Calculated properties

Calculations on La2PdAg (#11) with DFT (r2SCAN) yield an electrons per atom (filled shells, Ag 4d) of 9.7 and a band centre from the Fermi level (filled shells, Ag 4d) of -5.30 eV.
With r2SCAN+rVV10, we obtain for C14H8CuN6O2 (#2) an other spins edge below the valence band top of 0.72 eV and an other spins edge above the conduction band bottom of 0.04 eV.
Calculations on SnN2F2 (#8) with r2SCAN+rVV10 yield an electrons per atom (filled shells, Sn 5s) of 1.8, a band centre from the valence band top (filled shells, Sn 5s) of -3.23 eV, an electrons per atom (filled shells, Sn 5p) of 0.8, a band centre from the valence band top (filled shells, Sn 5p) of -3.73 eV, an electrons per atom (filled shells, N 2p) of 3.0 and a band centre from the valence band top (filled shells, N 2p) of -5.88 eV.
Calculations on IrIn3 (#62) with DFT (r2SCAN) yield a plasma frequency of 3.53 eV, a rms Fermi velocity of 5.12 ×10⁵ m/s, a resistivity times mean free path of 22.4 ×10⁻¹⁶ Ω m², a lowest plasma frequency of 3.35 eV, a highest plasma frequency of 3.67 eV and a resistivity times mean free path along best axis of 22.0 ×10⁻¹⁶ Ω m².
With DFT (r2SCAN), we obtain for Ca2Ni6As5 (#139) an electrons per atom (filled shells, Ni 3d) of 8.9, a band centre from the Fermi level (filled shells, Ni 3d) of -2.05 eV, an electrons per atom (filled shells, As 4s) of 1.7, a band centre from the Fermi level (filled shells, As 4s) of -12.22 eV, an electrons per atom (filled shells, As 4p) of 4.0 and a band centre from the Fermi level (filled shells, As 4p) of -4.54 eV.
Calculations on Al2CrS4 (#227) with DFT (r2SCAN) yield a volume of 18 Å³/atom.
With DFT (r2SCAN), we obtain for Hf3TaN (#31) an absorption of a small sphere in water (400 to 700 nm) of 14 μm²/μm³ and an absorption of a small sphere in water (700 to 1350 nm) of 4.7 μm²/μm³.
With DFT (r2SCAN), we obtain for 51R-SiC (R3m) an electron effective mass of 0.52 m_e. In the lab, SiC (phase not stated) shows an electron mass of 0.6 m_e.